## ordered Ba₀.₇₅Ca₀.₂₅S (space group P4/mmm, No. 123)
r²SCAN results
electron effective mass: 0.46 m_e